{"compound": "W2Mo5(001) slab", "space_group": "C2/m", "system": "5.2-Å-thick slab", "method": "r2SCAN+SOC", "remark": "doubtful: it includes the strain energy of another functional's geometry", "surface energy [J/m²]": 3.47}
{"compound": "hexagonal FeGe", "space_group": "P6/mmm", "system": "(10-10) surface, 7.2 Å film", "method": "PET-OMat-S (machine-learned potential)", "surface energy [J/m²]": 1.26}
{"compound": "TeO2 (tellurium(IV) oxide)", "space_group": "P212121", "system": "(010) facet, 4.9-Å-thick slab", "method": "DFT-PBEsol", "surface energy [J/m²]": 0.41}
{"compound": "BeZn2S3", "space_group": "P3m1", "system": "(11-20) surface, 3.7 Å film", "method": "DFT (LDA)", "remark": "doubtful: it includes the strain energy of another functional's geometry", "surface energy [J/m²]": 0.51}
{"compound": "SrZrBi2", "space_group": "R-3m", "system": "(11-20) surface, 8.6 Å film", "method": "optB88-vdW", "remark": "doubtful: it includes the strain energy of another functional's geometry", "surface energy [J/m²]": 0.77}
{"compound": "Mg3O2Se", "space_group": "P-3m1", "system": "(11-20) surface, 5.0 Å film", "method": "DFT-PBE", "surface energy [J/m²]": 0.81}
{"compound": "L12 Ni3Pd", "space_group": "Pm-3m", "system": "(111) surface, 6.3 Å film", "method": "DFT (r2SCAN)", "remark": "doubtful: it includes the strain energy of another functional's geometry", "surface energy [J/m²]": 1.75}
{"compound": "HfMoN2(11-20) slab", "space_group": "P-6m2", "system": "7.5-Å-thick slab", "method": "DFT-PBE", "surface energy [J/m²]": 1.41}
{"compound": "Na3LiS4(11-20) slab", "space_group": "P-6m2", "system": "8.6-Å-thick slab", "method": "DFT (LDA)", "remark": "doubtful: it includes the strain energy of another functional's geometry", "surface energy [J/m²]": 0.48}
{"compound": "Cd3ZnSe4", "space_group": "P3m1", "system": "(11-20) surface, 8.4 Å film", "method": "DFT-PBEsol", "surface energy [J/m²]": 0.28}
{"compound": "Ga", "space_group": "Cmce", "system": "(001) surface, 11.2 Å film", "method": "PET-OMAD-S (machine-learned potential)", "surface energy [J/m²]": 0.66, "measured": "Ga (Cmce): mean surface energy 0.77 J/m² (293 K)"}
{"compound": "CaFCl", "space_group": "P63/mmc", "system": "(11-20) surface, 3.9 Å film", "method": "SevenNet-l3i5 (machine-learned potential)", "surface energy [J/m²]": 0.29}
{"compound": "CoPd2Ni", "space_group": "Pmmm", "system": "(110) surface, 8.5 Å film", "method": "DFT (r2SCAN)", "remark": "doubtful: it includes the strain energy of another functional's geometry", "surface energy [J/m²]": 1.63}
{"compound": "AgI", "space_group": "Fm-3m", "system": "(110) surface, 12.7 Å film", "method": "PET-MAD-S 1.6 (machine-learned potential)", "surface energy [J/m²]": 0.24}
{"compound": "rock-salt ZrN", "space_group": "Fm-3m", "system": "(001) surface, 11.5 Å film", "method": "RPBE", "surface energy [J/m²]": 1.31}
{"compound": "AuIn4(110) slab", "space_group": "Ccce", "system": "11.3-Å-thick slab", "method": "DFT-PBEsol", "surface energy [J/m²]": 0.62}